Computed values

r²SCAN+rVV10 gives the reaction O-H* + SiH(NMe2)3 → O-SiH(NMe2)2* + HNMe2 (first ligand exchange) on hydroxylated m-HfO₂(001) slab carrying 7.6 bridging OH groups per square nanometre (simulation box cross-sectional area: 1.06 nm2) a length of the new Si-O bond in the product of 1.67 Å.

r²SCAN+rVV10 gives the etch step (*N)2(*NH)Si(OH) + H2O(g) + H2O(g) → (*N)2Si(OH)2···*NH2 + H2O(g) (H2O adding across the Si-N back bond (to *NH), with a second H2O as the proton's relay) on β-Si₃N₄(0001) with OH and NH coverages of 6.0 and 6.0 nm⁻² (simulation box with 1.50 nm² in-plane area) (remark: the surface is metastable, as it has a lower form) a length of the new Si-O bond in the product of 1.75 Å and a length of the new N-H bond in the product of 1.03 Å.